First-principles data

Within WC, a neutral missing boron atom (v_B) in BSiPN4 in No. 146 (simulation box of 56 atoms) (remark: doubtful: the moment doesn't fit the electron count, so bands are partly filled on this k-mesh) is found to have a net spin magnetic moment per cell of 2.859 μB and a maximum site-projected spin moment of 0.233 μB. Arsenic incorporated on the sulfur sublattice (As_S) (site 1 of 2) in ZrS2 in No. 186 (site fraction 1/16) was studied in DFT (LDA) (remark: doubtful), where its net spin magnetic moment per cell equals 0.000 μB and its maximum site-projected spin moment equals 0.000 μB. Bromine incorporated on the selenium sublattice (Br_Se) (3-fold site) in AgSe3I in No. 53 (site fraction 1/24) was studied in TPSSh (remark: doubtful: a hybrid seldom loses a moment, so this one has probably kept a false state from its start), where its net spin magnetic moment per cell equals 0.000 μB and its maximum site-projected spin moment equals 0.000 μB. Ru substituting for Sn in LiNbO3-type ZnSnO3 in R3c (1 in 8) was studied in DFT-PBEsol, where its net spin magnetic moment per cell equals 2.074 μB. Within DFT-PBEsol, gallium incorporated on the lead sublattice (Ga_Pb) in α-PbO2 in No. 60 (site fraction 1/8) is found to have a net spin magnetic moment per cell of 1.074 μB and a maximum site-projected spin moment of 0.428 μB. Nitrogen on a lattice site (N_C) in AA-stacked graphite (C) (site fraction 1/36) was studied in SCC-DFTB+LJ (tight binding) (remark: doubtful), where its net spin magnetic moment per cell equals 0.000 μB and its maximum site-projected spin moment equals 0.000 μB. Within DFT-r2SCAN, rhenium incorporated on the vanadium sublattice (Re_V) in high-pressure delta-V2O5 (site fraction 1/8) is found to have a net spin magnetic moment per cell of 2 μB and a maximum site-projected spin moment of 0.607 μB. Within DFT-PBEsol, a neutral missing fluorine atom (v_F) (next to 1 H and 1 Mn) in K2H2MnOF5 in No. 11 (simulation box of 44 atoms) (remark: not the ground state) is found to have a net spin magnetic moment per cell of 17 μB and a maximum site-projected spin moment of 3.808 μB. Tungsten incorporated on the germanium sublattice (W_Ge) in kesterite ZnCu2GeS4 in No. 82 (site fraction 1/4) was studied in DFT-PBEsol, where its net spin magnetic moment per cell equals 1.926 μB and its maximum site-projected spin moment equals 0.946 μB. Within r²SCAN+D3(BJ), antimony incorporated on the vanadium sublattice (Sb_V) in VSrO3 in No. 11 (site fraction 1/6) is found to have a net spin magnetic moment per cell of 4 μB and a maximum site-projected spin moment of 0.753 μB. Within DFT-r2SCAN, lead incorporated on the indium sublattice (Pb_In) in InTl2YBr6 in No. 146 (site fraction 1/4) is found to have a net spin magnetic moment per cell of 1 μB and a maximum site-projected spin moment of 0.355 μB. A neutral missing phosphorus atom (v_P) (site 1 of 4) in PbP2O6 in No. 14 (simulation box of 72 atoms) was studied in TM, where its net spin magnetic moment per cell equals 1 μB and its maximum site-projected spin moment equals 0.442 μB. Within HLE17, lead incorporated on the nickel sublattice (Pb_Ni) in WNiO4 in No. 13 (site fraction 1/4) (remark: not the ground state) is found to have a net spin magnetic moment per cell of 6 μB and a maximum site-projected spin moment of 1.641 μB. Titanium incorporated on the lutetium sublattice (Ti_Lu) (site 2 of 2) in NbTaLu2O8 in No. 3 (site fraction 1/4) was studied in r²SCAN+rVV10, where its net spin magnetic moment per cell equals 1 μB and its maximum site-projected spin moment equals 0.676 μB. Cobalt incorporated on the nickel sublattice (Co_Ni) in NiCa4O6 in No. 167 (site fraction 1/4) was studied in DFT-r2SCAN, where its net spin magnetic moment per cell equals 1 μB and its maximum site-projected spin moment equals 0.786 μB. Within DFT-r2SCAN, Mn substituting for Sc in 2H-ScCuO2 in P63/mmc (1 in 8) is found to have a net spin magnetic moment per cell of 4 μB and a maximum site-projected spin moment of 3.898 μB. Within mTASK, Y substituting for Ba in NaBaCoH6 in F-43m (1 in 4) (remark: doubtful) is found to have a net spin magnetic moment per cell of 1 μB. Within DFT-PBEsol, a neutral H interstitial in Na2LiIrCl6 in R3 (40-atom cell) is found to have a net spin magnetic moment per cell of 1 μB. Within DFT-r2SCAN, a neutral Cd vacancy (site 3 of 7) in Cd7S2Te5 in R3m (42-atom cell) (remark: doubtful) is found to have a net spin magnetic moment per cell of 0.232 μB and a maximum site-projected spin moment of 0.091 μB. Tin incorporated on the aluminum sublattice (Sn_Al) in AlCd2LiSe4 in No. 82 (site fraction 1/5) was studied in DFT-PBEsol, where its net spin magnetic moment per cell equals 0.926 μB and its maximum site-projected spin moment equals 0.149 μB. A neutral missing calcium atom (v_Ca) in dolomite-type CaB2SnO6 (simulation box of 40 atoms) was studied in r²SCAN+D3(BJ), where its net spin magnetic moment per cell equals 2 μB and its maximum site-projected spin moment equals 0.130 μB. Tantalum incorporated on the vanadium sublattice (Ta_V) (site 2 of 3) in V5S8 in No. 12 (site fraction 1/10) was studied in DFT-r2SCAN (remark: doubtful: the cells may be in different spin or electronic states, so their differences needn't come from the stated change), where its net spin magnetic moment per cell equals 17.99 μB. Within DFT-r2SCAN, the neutral hydrogen interstitial (H_i) in CuMn2As2O8 in No. 2 (simulation box of 26 atoms) is found to have a net spin magnetic moment per cell of 21 μB and a maximum site-projected spin moment of 4.345 μB. Molybdenum incorporated on the cadmium sublattice (Mo_Cd) in Cd2GeAs4 in No. 62 (site fraction 1/8) was studied in rVV10 (remark: doubtful: the moment doesn't fit the electron count, so bands are partly filled on this k-mesh), where its net spin magnetic moment per cell equals 1.71 μB and its maximum site-projected spin moment equals 1.210 μB. Rhodium incorporated on the silicon sublattice (Rh_Si) (4-fold site) in benitoite-type BaSi4O9 (site fraction 1/8) was studied in DFT-r2SCAN, where its net spin magnetic moment per cell equals 1 μB and its maximum site-projected spin moment equals 0.471 μB. Within N12, neutral interstitial niobium (Nb_i) in NbAg3Se2Te2 in No. 35 (simulation box of 32 atoms) is found to have a net spin magnetic moment per cell of 1 μB and a maximum site-projected spin moment of 0.424 μB. Within r²SCAN+D3(BJ), a neutral missing hafnium atom (v_Hf) in Sn2HfS6 in No. 164 (simulation box of 36 atoms) (remark: doubtful: the moment doesn't fit the electron count, so bands are partly filled on this k-mesh) is found to have a net spin magnetic moment per cell of 0.890 μB and a maximum site-projected spin moment of 0.119 μB. Within BEEF-vdW, bismuth incorporated on the germanium sublattice (Bi_Ge) in GeF2 in No. 19 (site fraction 1/8) is found to have a net spin magnetic moment per cell of 1 μB and a maximum site-projected spin moment of 0.462 μB. A neutral missing aluminum atom (v_Al) (site 3 of 6) in Al3PSb2 in No. 156 (simulation box of 36 atoms) was studied in DFT-r2SCAN (remark: doubtful), where its net spin magnetic moment per cell equals 0.979 μB. Cu substituting for In in spinel CdIn2O4 in Fd-3m (1 in 8) was studied in TASK, where its net spin magnetic moment per cell equals 2 μB and its maximum site-projected spin moment equals 0.929 μB. Within DFT-PBEsol, neutral antisite antimony on the gallium sublattice (Sb_Ga) (site 1 of 3) in ordered In0.25Ga0.75Sb in No. 6 (simulation box of 32 atoms) (remark: doubtful) is found to have a net spin magnetic moment per cell of 0.199 μB and a maximum site-projected spin moment of 0.027 μB. Within DFT-HSE06, a neutral Co-on-Al antisite (next to 6 Al, 2 Co, 4 Ni and 2 Rh) in RhCoNi4Al6 in Pmm2 (24-atom cell) (remark: doubtful) is found to have a net spin magnetic moment per cell of 7.121 μB.